## rutile SnO2 in P42/mnm
GGA-PBEsol results
bulk modulus: 190 GPa
measured: bulk modulus 212.3 GPa (rutile)

## HfTaNb2N4 in P-6m2
r²SCAN results
bulk modulus: 322 GPa